First-principles data

| formula | case | functional | remark | result |
|---|---|---|---|---|
| MoO2Br2 + Si2H6 → MoH(O)2Br + SiH3SiH2Br (gas-phase ligand exchange) | - | ωB97X-D3(BJ) | - | R_Mo–Br (reacting bond in reactant 1) 2.38 Å; first-reactant Mayer bond order for the Mo–Br bond that undergoes reaction 1.03; Hirshfeld partial charge on the Mo atom of the first reactant 0.83 e; length of the reacting Si–H bond in the second reactant 1.49 Å; MBO of the reacting Si–H bond in reactant 2 0.95; Hirshfeld charge of the reacting Si atom in the second reactant 0.2 e |
| pre-reactive complex for gas-phase ligand exchange between MoO2Br2 and Al(CH3)3 to form MoO2(CH3)Br and Al(CH3)2Br | singlet state | ωB97X-D3(BJ) | - | Mo-Br bond length (bond that breaks during the reaction) 2.36 Å; Mayer bond order of the reaction's scissile Mo–Br bond 1.11; Al-C bond length (bond that breaks during the reaction) 1.98 Å; Mayer bond order of the reaction's scissile Al–C bond 1.00; molybdenum–carbon distance for the bond that the reaction forms 3.55 Å; Mo-C Mayer bond order (bond formed by the reaction) 0.05 |
| saddle point for the gas-phase MoO2Br2 + H2O2 → MoO2(OOH)Br + HBr protonolysis reaction | singlet-state reaction | ωB97X-D3(BJ) | - | bond-breaking Mo···Br distance 3.07 Å; Mayer bond order (MBO) of the Mo–Br bond being broken 0.36; bond-breaking H···O distance 1.26 Å; Mayer bond order (MBO) of the H–O bond being broken 0.39; interatomic distance R(Mo-O) of the incipient bond 2.07 Å; Mayer's bond order for the nascent molybdenum-oxygen bond 0.78 |
| transition state of the gas-phase reaction MoO2Br2 + Si(OH)2(OSiH3)2 → MoO2(OSi(OH)(OSiH3)2)Br + HBr | singlet path; second reactant: a molecular model of a geminal silanol; surface modeled: silica | ωB97X-D3(BJ) | another of the model's groups binds in the highest saddle, which may lie too low | bond-breaking Mo···Br distance 2.88 Å; Mayer bond order (MBO) of the Mo–Br bond being broken 0.48; bond-breaking H···O distance 1.40 Å; Mayer bond order (MBO) of the H–O bond being broken 0.20; interatomic distance R(Mo-O) of the incipient bond 1.98 Å; Mayer's bond order for the nascent molybdenum-oxygen bond 0.62 |
| pre-reactive complex for gas-phase ligand exchange between MoO2Br2 and Zn(C2H5)2 to form MoO2(C2H5)Br and Zn(C2H5)Br | singlet state | ωB97X-D3(BJ) | - | Mo-Br bond length (bond that breaks during the reaction) 2.38 Å; Mayer bond order of the reaction's scissile Mo–Br bond 1.07; Zn-C bond length (bond that breaks during the reaction) 1.96 Å; Mayer bond order of the reaction's scissile Zn–C bond 0.96; molybdenum–carbon distance for the bond that the reaction forms 3.74 Å; Mo-C Mayer bond order (bond formed by the reaction) 0.00 |
| gaseous MoBr(CO)2⁻ | triplet, anion of: bromodicarbonylmolybdenum | ωB97X-D3(BJ) | - | Mo–Br distance 2.557 Å; Mo–C interatomic distance (central atom to ligand) 1.908 Å; Br–Mo–C valence angle 144 degrees; θ(C–Mo–C) 71 degrees |
| transition state for the gas-phase abstraction reaction MoBr4 + H → MoBr3 + HBr | quartet path | ωB97X-D3(BJ) | - | bond-breaking Mo···Br distance 2.42 Å; Mayer bond order (MBO) of the Mo–Br bond being broken 1.01; interatomic distance R(H-Br) of the incipient bond 1.95 Å; Mayer's bond order for the nascent hydrogen-bromine bond 0.24 |
| MoO2Br2 + Al(C2H5)3 → MoO2(C2H5)Br + Al(C2H5)2Br (gas-phase ligand exchange) | - | ωB97X-D3(BJ) | - | R_Mo–Br (reacting bond in reactant 1) 2.38 Å; first-reactant Mayer bond order for the Mo–Br bond that undergoes reaction 1.03; Hirshfeld partial charge on the Mo atom of the first reactant 0.83 e; length of the reacting Al–C bond in the second reactant 1.96 Å; MBO of the reacting Al–C bond in reactant 2 1.03; Hirshfeld (stockholder) charge of aluminum in the second reactant 0.57 e |
| post-reaction complex of the ligand exchange MoO2Br2 + AlH3 → MoH(O)2Br + AlH2Br in the gas phase | singlet state | ωB97X-D3(BJ) | - | Mo-Br bond length (bond that breaks during the reaction) 2.58 Å; Mayer bond order of the reaction's scissile Mo–Br bond 0.76; Al-H bond length (bond that breaks during the reaction) 3.98 Å; Mayer bond order of the reaction's scissile Al–H bond 0.00; molybdenum–hydrogen distance for the bond that the reaction forms 1.68 Å; Mo-H Mayer bond order (bond formed by the reaction) 0.92 |
| abstraction MoO2Br2(g) + H(g) → MoO2Br(g) + HBr(g) | - | ωB97X-D3(BJ) | - | R_Mo–Br (reacting bond in reactant 1) 2.38 Å; first-reactant Mayer bond order for the Mo–Br bond that undergoes reaction 1.03; Hirshfeld partial charge on the Mo atom of the first reactant 0.83 e |